Computed values

Within r²SCAN+rVV10, the antipolar Pbca phase of HfO2 with Li substituted on 6.25% of the cation sites and 4.69% of the O sites vacant for charge compensation (zero stress, one Hf30Li2O61 special quasirandom structure (SQS)) is found to have an effective coordination number around Li of 4.4, a mean bond length of lithium atoms of 2.075 Å, an effective coordination number around Hf of 6.6, a mean bond length of hafnium atoms of 2.121 Å, an effective coordination number around O of 3.4 and a mean bond length of oxygen atoms of 2.119 Å.